4H-tin disulfide, -2% axial strain in the [11-20] direction by HSE06+D3 → lattice parameter along the a axis 3.644 angstrom, cell parameter along the c axis 12.24 angstrom, theoretical density 4.371 g cm⁻³, nearest-neighbor distance averaged over all atoms 2.540 angstrom, minimum distance from Sn to its nearest neighbors 2.540 angstrom, longest Sn–neighbour distance in the first coordination sphere 2.570 angstrom; vs experiment: unstrained SnS2 (P-3m1): density = 4.5 g/cm³ (288 to 298 K); unstrained SnS2 (berndtite-4H, P63mc): a = 3.65, c = 11.8 Å
ordered Sn<sub>0.8</sub>Ge<sub>0.2</sub>Te (I4/mmm) by r2SCAN meta-GGA → lattice parameter along the a axis 4.458 angstrom, cell parameter along the c axis 31.48 angstrom, theoretical density 6.294 g cm⁻³, nearest-neighbor distance averaged over all atoms 3.097 angstrom, minimum distance from Te to its nearest neighbors 3.025 angstrom, longest Te–neighbour distance in the first coordination sphere 3.250 angstrom
Sn<sub>2</sub>AuCu<sub>5</sub> (Amm2), under biaxial strain of -2.25% in the (001) plane by r2SCAN meta-GGA → lattice parameter along the a axis 4.194 angstrom, unit-cell parameter b 5.593 angstrom, cell parameter along the c axis 10.14 angstrom, theoretical density 10.50 g cm⁻³, nearest-neighbor distance averaged over all atoms 2.619 angstrom, minimum distance from Sn to its nearest neighbors 2.708 angstrom
Ti<sub>3</sub>Si (Pmmn) by r2SCAN meta-GGA → lattice parameter along the a axis 4.478 angstrom, unit-cell parameter b 5.400 angstrom, cell parameter along the c axis 5.116 angstrom, theoretical density 4.609 g cm⁻³, nearest-neighbor distance averaged over all atoms 2.683 angstrom